First-principles data

Calculations on a Zn atom (bonded to 3 O; to 5 O without the defect; 1.85 Å from the defect) at an O vacancy holding one H (charge -1; as H on metal; the missing O was bonded to 1 In and 3 Zn; nearest metals In at 1.7 Å, Zn at 1.9 Å, Zn at 2.0 Å, Zn at 2.2 Å and Zn at 3.1 Å) in amorphous InZnO_x (In/Zn = 1/3) with LAK on r2SCAN geometries (remark: such values missed their lab check; a learned potential made the glass; it may ionize in a larger cell; metals trap two of the electrons, and in HSE06 such forms are almost never as stable as charge +1) yield a QCC C_Q for Zn-67 of -8.6 MHz.

With r²SCAN, we obtain for a Zn atom (bonded to 4 O; to 5 O without the defect; 2.35 Å from the defect) at an O vacancy (charge +2; the missing O was bonded to 4 Zn; nearest metals Zn at 2.0 Å, Zn at 2.4 Å, Zn at 2.8 Å, Zn at 2.8 Å and Zn at 3.1 Å) in amorphous InZnO_x (In/Zn = 1/2) (remark: such values missed their lab check; a learned potential made the glass; includes a lasting rearrangement of the glass) a QCC C_Q for Zn-67 of 14.9 MHz and an asymmetry parameter of the nuclear quadrupole interaction of 0.59.

With LAK on r2SCAN geometries, we obtain for a Zn atom (bonded to 4 O; 2.05 Å from the defect) at an O vacancy with one H 4.0 Å away (charge -1; as H on metal; the missing O was bonded to 4 Zn; the metals nearest to the vacant site are In at 1.9 Å, Zn at 2.0 Å, Zn at 2.0 Å, Zn at 2.0 Å and In at 3.2 Å) in amorphous InZnO_x (In/Zn = 1/5) (remark: such values missed their lab check; a learned potential made the glass; it may ionize in a larger cell; metals trap two of the electrons, and in HSE06 such forms are almost never as stable as charge +1) a QCC C_Q for Zn-67 of 17.3 MHz.

With LAK on r2SCAN geometries, we obtain for a Zn atom (bonded to 5 O; 3.51 Å from the defect) at an O vacancy (charge 0; the missing O was bonded to 2 In and 1 Zn; nearest metals In at 1.7 Å, In at 2.2 Å, Zn at 2.4 Å, In at 3.0 Å and In at 3.1 Å) in non-crystalline In–Ga–Zn oxide with [In]:[Ga]:[Zn] = 2:1:3 (remark: such values missed their lab check; a learned potential made the glass) a QCC C_Q for Zn-67 of 7.3 MHz.

With r²SCAN, we obtain for a Zn atom (bonded to 5 O; 2.42 Å from the defect) at an O vacancy (charge +2; the missing O was bonded to 1 In, 1 Ga and 2 Zn; nearest metals Zn at 2.2 Å, Zn at 2.4 Å, Ga at 2.5 Å, In at 2.6 Å and Ga at 3.5 Å) in InGaZnO4 in the amorphous phase (remark: such values missed their lab check; a learned potential made the glass; the sign means little, as η is near 1) a QCC C_Q for Zn-67 of 11.8 MHz and an asymmetry parameter of the nuclear quadrupole interaction of 0.92.

With HSE06 on r2SCAN geometries, we obtain for a Zn atom (bonded to 4 O at 1.91 to 2.08 Å) (the higher in coupling of 2 such) in amorphous GaZnO_x (Ga/Zn = 1/5) (sample 4, generated by quenching, no defect introduced) (remark: such values missed their lab check; a learned potential made the glass) a QCC C_Q for Zn-67 of 30.7 MHz.

Calculations on a Zn atom (bonded to 4 O; 3.87 Å from the defect) at interstitial H (charge -1; as H on metal; nearest metals Ga at 1.5 Å, Zn at 2.2 Å, Ga at 2.7 Å, Ga at 3.2 Å and Zn at 3.7 Å) in amorphous Ga-Zn oxide (Ga:Zn = 2:1) with HSE06 on r2SCAN geometries (remark: such values missed their lab check; a learned potential made the glass; usually not the lowest form at this charge) yield a QCC C_Q for Zn-67 of 33.6 MHz.

With HSE06 on r2SCAN geometries, we obtain for a Zn atom (bonded to 4 O; 3.58 Å from the defect) at interstitial H (charge -1; as H on metal; nearest metals In at 1.8 Å, In at 2.0 Å, Zn at 2.9 Å, Zn at 3.1 Å and In at 3.4 Å) in amorphous In-Zn oxide (In:Zn = 2:1) (remark: such values missed their lab check; a learned potential made the glass; usually not the lowest form at this charge) a QCC C_Q for Zn-67 of 20.9 MHz.

Calculations on a Zn atom (neighbours O at 1.93, 1.97 and 2.20 Å; H at 1.59 Å; nearest metal Zn at 2.78 Å; 1.59 Å from the defect) at an O vacancy with one H 2.2 Å away (charge -1; as H on metal; the missing O was bonded to 2 In and 1 Zn; the metals nearest to the vacant site are In at 1.6 Å, In at 1.8 Å, Zn at 2.3 Å, In at 3.2 Å and In at 3.3 Å) in amorphous InZnO_x (In/Zn = 1/1) with LAK on r2SCAN geometries (remark: such values missed their lab check; a learned potential made the glass; the structure isn't a minimum in HSE06; it may ionize in a larger cell; metals trap two of the electrons, and in HSE06 such forms are almost never as stable as charge +1) yield a QCC C_Q for Zn-67 of 34.0 MHz and an asymmetry parameter of the nuclear quadrupole interaction of 0.48.

Calculations on a Zn atom (bonded to 5 O; to 4 O without the defect; 2.46 Å from the defect) at interstitial H (charge +1; as a hydroxyl; nearest metals Ga at 2.3 Å, Ga at 2.4 Å, Zn at 2.5 Å, Zn at 2.9 Å and Ga at 3.1 Å) in non-crystalline In–Ga–Zn oxide with [In]:[Ga]:[Zn] = 1:3:2 with LAK on r2SCAN geometries (remark: such values missed their lab check; a learned potential made the glass; includes a lasting rearrangement of the glass; the sign means little, as η is near 1) yield a QCC C_Q for Zn-67 of 8.6 MHz.

With r²SCAN, we obtain for a Zn atom (bonded to 4 O; 2.48 Å from the defect) at interstitial H (charge -1; as H on metal; nearest metals Zn at 1.8 Å, Zn at 1.8 Å, Zn at 2.5 Å, Zn at 2.7 Å and In at 3.0 Å) in non-crystalline In–Ga–Zn oxide with [In]:[Ga]:[Zn] = 1:1:2 (remark: such values missed their lab check; a learned potential made the glass; usually not the lowest form at this charge) a QCC C_Q for Zn-67 of -21.7 MHz and an asymmetry parameter of the nuclear quadrupole interaction of 0.84.

Calculations on a Zn atom (bonded to 4 O; 3.33 Å from the defect) at an O vacancy (charge +2; the missing O was bonded to 1 Ga and 2 Zn; nearest metals Zn at 1.9 Å, Ga at 2.4 Å, Zn at 2.4 Å, Ga at 2.7 Å and Zn at 2.8 Å) in amorphous Ga-Zn oxide (Ga:Zn = 1:1) with HSE06 on r2SCAN geometries (remark: such values missed their lab check; a learned potential made the glass) yield a QCC C_Q for Zn-67 of 17.9 MHz.